{"compound": "Ag3Au12In", "space_group": "P-6m2, No. 187", "method": "r²SCAN", "unscreened plasma energy of free electrons [eV]": 6.81, "plasmonic quality −ε1/ε2 at 633 nm": 2.8, "sunlight absorbed by an opaque piece [%]": 20, "daylight through a 10 nm film [%]": 49, "width of hyperbolic range [eV]": 0.00, "mean interband ε2 from 800 to 2500 nm": 30}
{"compound": "Ti4Ru5Zn", "space_group": "P4/mmm, No. 123", "method": "r²SCAN", "unscreened plasma energy of free electrons [eV]": 4.65, "least unscreened plasma energy over polarisations [eV]": 4.40, "lowest plasmon [eV]": 11.49, "sunlight absorbed by an opaque piece [%]": 44, "daylight through a 10 nm film [%]": 11, "width of hyperbolic range [eV]": 0.00}
{"compound": "La2Rh8As", "space_group": "Amm2, No. 38", "method": "r²SCAN", "unscreened plasma energy of free electrons [eV]": 3.18, "least unscreened plasma energy over polarisations [eV]": 2.97, "lowest plasmon [eV]": 10.22, "plasmonic quality −ε1/ε2 at 633 nm": 0.45, "sunlight absorbed by an opaque piece [%]": 33, "daylight through a 10 nm film [%]": 22}
{"compound": "YbZn2Sb2", "space_group": "P-3m1, No. 164", "method": "r²SCAN+rVV10", "unscreened plasma energy of free electrons [eV]": 1.87, "least unscreened plasma energy over polarisations [eV]": 1.22, "lowest plasmon [eV]": 13.97, "sunlight absorbed by an opaque piece [%]": 60, "daylight through a 10 nm film [%]": 31, "width of hyperbolic range [eV]": 0.00}
{"compound": "ScHfPdPt", "space_group": "F-43m, No. 216", "method": "r²SCAN", "unscreened plasma energy of free electrons [eV]": 5.73, "lowest plasmon [eV]": 12.53, "plasmonic quality −ε1/ε2 at 633 nm": 0.88, "sunlight absorbed by an opaque piece [%]": 37, "daylight through a 10 nm film [%]": 55, "mean interband ε2 from 800 to 2500 nm": 24}
{"compound": "Zr6NiAu2", "space_group": "P-62m", "method": "r²SCAN", "unscreened plasma energy of free electrons [eV]": 2.98, "least unscreened plasma energy over polarisations [eV]": 2.23, "lowest plasmon [eV]": 14.88, "plasmonic quality −ε1/ε2 at 633 nm": 0.03, "sunlight absorbed by an opaque piece [%]": 39, "daylight through a 10 nm film [%]": 21}
{"compound": "CaLaIn2", "space_group": "I4/mmm, No. 139", "method": "r²SCAN", "unscreened plasma energy of free electrons [eV]": 2.55, "least unscreened plasma energy over polarisations [eV]": 2.42, "lowest plasmon [eV]": 11.65, "plasmonic quality −ε1/ε2 at 633 nm": 0.21, "sunlight absorbed by an opaque piece [%]": 43, "daylight through a 10 nm film [%]": 29}
{"compound": "SrLaB12", "space_group": "Fm-3m, No. 225", "method": "r²SCAN", "unscreened plasma energy of free electrons [eV]": 4.03, "lowest plasmon [eV]": 1.47, "width of clear window above plasmon [eV]": 0.57, "sunlight absorbed by an opaque piece [%]": 60, "daylight through a 10 nm film [%]": 66, "mean interband ε2 from 800 to 2500 nm": 5.9}